Calculated properties

Al(CH₃CH(CH₂)CH₃)3I adsorbed on the Al-terminated γ-TiAl(110) surface
functional: RPBE//rev-vdW-DF2
remark: the same calculation in rev-vdW-DF2 missed its lab check
formation energy w.r.t. Al(s) + CH₄(g) + HI(g) + H₂(g): 8.72 eV

second intermediate in the aqueous cleavage of the Si-N bond of Si(NH2)2F-NHSiH3 (a cluster model of silicon nitride) by HF with acetic acid, 3 further explicit waters, etchant at 1 mol/L, its parts already together, associative path; at this point: adduct
functional: B3LYP-D4/C-PCM
interatomic distance r(Si-N) for the bond to the departing group: 1.708 Å

WOCl₃* on W(110)
functional: detailed balance with unit sticking on RPBE//rev-vdW-DF2
remark: the same calculation in rev-vdW-DF2 missed its lab check on binding energies
base-10 logarithm of the desorption rate constant in s⁻¹ at 200 °C: -16.4
base-10 logarithm of the desorption rate constant in s⁻¹ at 300 °C: -10.2
base-10 logarithm of the desorption rate constant in s⁻¹ at 400 °C: -5.9

TiAlN2 (I41/amd), interstitial O, most stable site, O takes a site of N and pushes that atom out, O next to 2 Al and 3 Ti and 1 N, host N displaced off the lattice sites, O taken from H2O with release of H2
functional: RPBE on rescaled r2SCAN geometries
remark: not checked against measurements
solution energy without ZPE correction: 3.16 eV
solution energy including r2SCAN zero-point energy: 2.95 eV